Calculated properties

[HSE06 on r2SCAN geometries] low-density amorphous structure of InGaZnO4 at 4.75 grams per cubic centimetre, Ga atom (bonded to 4 O at 1.76 to 1.89 Å), non-defective cell, melt-quench realization 5 (remark: such values missed their lab check; a learned potential made the glass; the sign means little, as η is near 1): ⁷¹Ga quadrupolar coupling constant C_Q = -27.5 MHz